First-principles data

Crystal	Symmetry	Functional	Energy difference ΔE with respect to the Fddd phase [meV atom⁻¹]
TiSi2	Immm	PET-OMat-S (machine-learned potential)	160.7
SnO2	P6222	MACE-MPA-0 (machine-learned potential)	-2.06